First-principles data

| crystal | space group | functional | remark | mixing enthalpy with respect to Pmm2 Sc2CuGa3 and Pmm2 Sc2AgGa3 [meV atom⁻¹] |
|---|---|---|---|---|
| Ga6AgCuSc4 | Fmm2, no. 42 | BEEF-vdW | doubtful: the cell and its end members may not have kept one structure | 3.501 |